With PBEsol, we obtain for CaMgAl2 (No. 225) a formation enthalpy of -0.10 eV per atom.

Calculations on ZrVC2 (No. 194) with PBEsol yield a bulk elastic modulus of 259 GPa.

With LDA, we obtain for CsTaAs2 (No. 122) (remark: without LO-TO splitting) a highest optical phonon frequency at Γ of 316 1/cm.

With r2SCAN, we obtain for AlLaSn (P63/mmc) a Drude plasma energy ħω_p averaged over directions of 2.053 eV, a ħω_p,ab of 2.279 eV, a c-axis Drude plasma frequency of 1.501 eV, a directionally averaged resistivity–mean free path product of 63.17 10⁻¹⁶ Ω m², a basal-plane ρλ of 52.58 10⁻¹⁶ Ω m² and a ρλ along the c-axis of 105.8 10⁻¹⁶ Ω m².